Task: estimate the PBEsol ΔSCF on HSE06+D3(BJ) geometries result for an O atom (bonded to 2 Al at 1.68 to 1.72 Å with an angle of 119°; 3.1 Å from the defect's centre; 2.1 Å into the amorphous Al2O3 from the interface) at an O dangling bond (backed by two Al) with added H (charge 0; 1.7 Å into the amorphous Al2O3 from the interface) in a stack of amorphous Al2O3 on monolayer MoS2 (remark: atoms' shifts narrowly missed their lab check; one small model of the interface; includes a wider rearrangement of the stack).
Answer: core-level O 1s binding-energy shift (relative to the same atom without the defect) -1.97 eV, initial-state part of the O 1s shift (relative to the same atom without the defect) -2.00 eV and final-state (screening) part of the O 1s shift (relative to the same atom without the defect) 0.03 eV